Simulation summary

TiCu2Ga5 (I4/mmm), -1% biaxial strain in the (001) plane; DFT-PBEsol; volume 14 Å³/atom
NiSi3Ta (No. 65), constrained to the HfNiSi3 lattice; DFT-HSE06; density of states within about 0.2 eV of the Fermi level 0.406 states/eV per atom
Ca4GeSe4Te (No. 87); DFT-r2SCAN; lattice constant a 9.487 Å; lattice constant c 5.946 Å; density 4.198 g/cm³; mean distance to the nearest neighbour 2.921 Å
Gd3O7Sb (No. 63); DFT-PBEsol; net moment 1.9 μB/atom